With optPBE-vdW, we obtain for LiLaO2 (space group R-3m) (remark: without LO-TO splitting) a maximum zone-center phonon frequency (no LO-TO splitting) of 775 1/cm.
With r2SCAN, we obtain for orthorhombic Na2GeBrCl3 (space group Amm2) (remark: doubtful: the cell and its end members may not have kept one structure) an E_mix (ref. Na2GeBr4 and Na2GeCl4, both Cmmm) of -5.862 meV atom⁻¹.
With LDA, we obtain for hexagonal yttrium dialuminide (space group P6/mmm) (+2% biaxial strain in the (0001) plane, other dimensions held) (remark: doubtful) an E(ε) − E(0) of 10.79 meV atom⁻¹.
With rMGGAC, we obtain for tetragonal Cs2Na2Mg4SbAs3 (space group I4mm) (-2.4% biaxial strain in the (001) plane) a theoretical lowest direct bandgap of 1.940 eV.
With vdW-DF-C09, we obtain for orthorhombic CaLa2Al2 (space group Cmmm) a mean atomic volume of 30.5 A^3/atom.
With HSE06, we obtain for trigonal RbKAg2Se2 (space group P-3m1) a theoretical lowest direct bandgap of 1.100 eV.
With MACE-MPA-0 (machine-learned potential), we obtain for hexagonal CaCdAsH (space group P6_3mc) (+1.5% uniaxial strain along [11-20], other dimensions held) an E(ε) − E(0) of 1.221 meV atom⁻¹ and a uniaxial stress σ (positive in tension) of 1.250 GPa.
With CAM-B3LYP, we obtain for orthorhombic ordered Ba0.25Ca0.75S (space group Cmmm) a mean atomic volume of 25.9 A^3/atom.
Calculations on cubic ZrRu3B (space group Pm-3m) (on the lattice of TaRu3B) with HSE06 yield a density of states N(E) averaged over approximately E_F ± 0.2 eV of 0.276 states/eV per atom.
With PBEsol+DMFT, we obtain for cubic VGe (space group P2_13) (on the lattice of RuGe) a highest long-lived on-site d-electron moment in the paramagnetic (PM) phase of 0.240 Bohr magnetons, a max. instantaneous d moment of 1.916 Bohr magnetons and a mass enhancement m*/m of 1.304.
Calculations on triclinic Lu3CuO6 (space group P-1) with HSE12 yield a mean atomic volume of 12.2 A^3/atom.
With PBEsol, we obtain for wurtzite GaAs (space group P63mc) a lowest zone-center optical phonon frequency (negative if imaginary) of 54.03 1/cm.